Computed values

According to rev-vdW-DF2, a 2D slab of ordered ZrS0.5Se1.5 [Cm, No. 8] (2 ML) has an electron effective mass of 0.40 m_e.
According to DFT (LDA), NaSbSeTe [R3m] has an electron effective mass of 0.14 m_e.
According to DFT-PBEsol, La2AlGaO6 [R-3] has an electron effective mass of 1.40 m_e.
According to BLYP, Al1 O3 Sc1 [C2/m, No. 12] (remark: doubtful) has an electron effective mass of 1.50 m_e.